DFT results

crystal, symmetry, method, cell volume per atom [Å³/atom]
Ca2MgAuN, P4/mmm, r2SCAN, 19.8